Simulation summary

monoclinic HfO2 (P21/c), La on Hf's site next to Ta on Hf's site, charge 0, atom: Ta with 7 O at 1.93 to 2.24 Å, part of the defect; HSE06 ΔSCF on r²SCAN geometries (remark: such values missed their lab check, which had only other elements; the frozen core may make Ta's shifts 10 to 20% too large); core-level Ta 4f binding-energy shift (relative to Ta on Hf's site at charge +1) -0.38 eV
monoclinic ZrO2 (P21/c), Al on Zr's site next to Ta on Zr's site, charge 0, atom: Ta with 7 O at 1.94 to 2.29 Å, part of the defect; HSE06 ΔSCF on r²SCAN geometries (remark: such values missed their lab check, which had only other elements; the frozen core may make Ta's shifts 10 to 20% too large); core-level Ta 4f binding-energy shift (relative to Ta on Zr's site at charge +1) -0.42 eV
a-HfO<sub>2</sub> between two TaN(001) contacts (4.8 extra O/nm²), Ta atom (bonded to 2 O at 2.01 to 2.02 Å and 4 N at 2.11 to 2.38 Å; bonded to the added O; in the electrode's outer plane) at interstitial O (1.9 Å into the amorphous HfO2 from the electrode's outer plane) in a stack; PBEsol ΔSCF on r²SCAN geometries (remark: atoms' shifts narrowly missed their lab check; one small model of the interface; the stack has a lower, rebuilt form; includes a wider rearrangement of the stack); core-level Ta 4f binding-energy shift (relative to the same atom without the defect) -0.11 eV; initial-state part of the Ta 4f shift (relative to the same atom without the defect) -0.12 eV; final-state (screening) part of the Ta 4f shift (relative to the same atom without the defect) 0.01 eV
HfZrO<sub>4</sub> (Pc), Hf-site Ta paired with an O vacancy defect (TaHf–VO), polar orthorhombic phase, Hf and Zr in alternate (001) planes, charge -1, on the O site with 2 Hf at 2.12 to 2.24 Å and 2 Zr at 2.15 to 2.26 Å, atom: Ta with 6 O at 1.96 to 2.63 Å, part of the defect; PBEsol ΔSCF on r²SCAN geometries (remark: such values missed their lab check, which had only other elements; the frozen core may make Ta's shifts 10 to 20% too large); core-level Ta 4f binding-energy shift (relative to Ta on Hf's site at charge +1) -2.57 eV